At the rev-vdW-DF2//r2SCAN+rVV10 level, the etch step (*Si)SiH3 + HCl(g) → *SiH + SiH3Cl(g) (HCl breaking the last Si-Si back bond) on H-terminated Si(111) with one H per top-layer Si atom (1.15 nm² slab cell) (remark: not checked against measurements) shows an adsorption energy E_ads prior to reaction, with negative values for exothermic adsorption of -0.13 eV, a ΔE_rxn (separated reactants → separated products) of -0.53 eV, an energy of reaction from the isolated reactants to the adsorbed products, without desorption of -0.72 eV and an energy of the desorbed gaseous product relative to its adsorbed state of 0.19 eV.
At the RPBE//r2SCAN+rVV10 level, the etch step (*O)2SnF2 + H2O(g) → (*O)SnF2(OH) + *OH (H2O breaking the Sn-O back bond; once the site has reacted with 1 HF; Sn in place of the reacting Si atom; the site also has a dative bond to *OH) on OH-terminated SiO2(101) (α-cristobalite, single silanols, 4.9 OH nm⁻²) (A_cell = 1.63 nm²) (remark: not checked against measurements) shows an adsorption energy ΔE_ads of the unreacted species (more negative = more strongly bound) of -0.44 eV and a product energy minus the sum of the isolated reactant energies of -0.04 eV.